Calculated properties

With LAK on r2SCAN geometries, we obtain for an O atom (bonded to 4 Zn; 2.53 Å from the defect) at interstitial H (charge -1; as H on metal; nearest metals Zn at 1.6 Å, Zn at 1.6 Å, Zn at 2.6 Å, Zn at 2.7 Å and Zn at 2.9 Å) in amorphous In-Zn oxide (In:Zn = 1:5) (remark: such values missed their lab check; a learned potential made the glass; the structure isn't a minimum in HSE06; usually not the lowest form at this charge; includes a lasting rearrangement of the glass) a ¹⁷O quadrupole coupling constant (C_Q) of 2.55 MHz.
With r2SCAN + T-matrix and Boltzmann transport, we obtain for a Hf-on-In substitution (Hf_{In}) in wurtzite InN (charge +1, no free-carrier scattering, averaged over directions) (remark: this method missed its lab check on dopants that give free carriers; the defect's scattering is probably a little low) a defect concentration for a 10% reduction in lattice thermal conductivity at 300 K of 3.9e+19 cm⁻³ and a defect concentration for a 50% reduction in lattice thermal conductivity at 300 K of 4.9e+20 cm⁻³.